restructured a-Si3N4 with NH2 and NH, one impact of a neutral 25 eV O atom, incident along the normal, on a line that passes 1.12 Å from N 4.2 Å below the top and 0.41 Å from Si 5.2 Å below the top, slab at 0 K, depths below the host's highest atom, negative above it | r2SCAN molecular dynamics (remark: one trajectory, not a mean; a learned potential made the glass) | nearest-neighbor distance of the projectile at t = 0.5 fs 2.87 Å | nearest-neighbor distance of the projectile at t = 4.1 fs 2.49 Å | nearest-neighbor distance of the projectile at t = 7.8 fs 2.21 Å | nearest-neighbor distance of the projectile at t = 11.4 fs 2.11 Å | nearest-neighbor distance of the projectile at t = 15 fs 2.20 Å | nearest-neighbor distance of the projectile at t = 18.6 fs 2.25 Å
α-quartz SiO2(0001) with 9.7 geminal silanols per nm², after 6.3 exchanges per nm² of OH for Cl, one impact of a neutral 25 eV Ar atom, incident along the normal, aimed at a point 0.1 Å from the highest Si atom, on a line that passes 1.97 Å from Cl 2.7 Å above the top and 1.32 Å from H 1.7 Å above the top, slab at 0 K, depths below the host's highest atom, negative above it | r2SCAN molecular dynamics (remark: one trajectory, not a mean) | nearest-neighbor distance of the projectile at t = 382.4 fs 4.06 Å
Si(100)-2×1 fully covered by Cl-Si-Si-Cl dimers, one impact of a neutral 25 eV Ne atom, incident along the normal, on a line that passes 1.91 Å from Si 1.2 Å below the top and 0.14 Å from Si 2.5 Å below the top, slab at 0 K, depths below the host's highest atom, negative above it | r2SCAN molecular dynamics (remark: one trajectory, not a mean) | nearest-neighbor distance of the projectile at t = 351.2 fs 3.59 Å
chlorinated monoclinic HfO2(-111) with 2.3 terminal Cl per nm² and 6.9 bridging Cl per nm², one impact of a neutral 50 eV Ar atom, incident along the normal, aimed at a point 0.1 Å from the middle of the widest gap between the top atoms, on a line that passes 0.14 Å from O 0.6 Å below the top and 1.89 Å from Hf 0.1 Å below the top, slab at 0 K, depths below the host's highest atom, negative above it | r2SCAN molecular dynamics (remark: one trajectory, not a mean) | nearest-neighbor distance of the projectile at t = 26.9 fs 1.64 Å | nearest-neighbor distance of the projectile at t = 30.2 fs 1.44 Å | nearest-neighbor distance of the projectile at t = 62.5 fs 2.23 Å | nearest-neighbor distance of the projectile at t = 102.2 fs 2.02 Å | nearest-neighbor distance of the projectile at t = 207.8 fs 2.46 Å | nearest-neighbor distance of the projectile at t = 330.8 fs 2.32 Å
Si0.5Ge0.5(100)-(2×1), with one Cl on each dimer atom, one impact of a neutral 50 eV Ar atom, incident along the normal, aimed at a point 0.1 Å from the highest atom, which is Cl, on a line that passes 0.10 Å from Cl 2.0 Å above the top and 0.75 Å from Ge at the top, slab at 0 K, depths below the host's highest atom, negative above it | r2SCAN molecular dynamics (remark: one trajectory, not a mean) | nearest-neighbor distance of the projectile at t = 46.7 fs 3.43 Å | nearest-neighbor distance of the projectile at t = 71 fs 3.48 Å | nearest-neighbor distance of the projectile at t = 94.2 fs 3.46 Å | nearest-neighbor distance of the projectile at t = 117.7 fs 3.59 Å | nearest-neighbor distance of the projectile at t = 141 fs 3.82 Å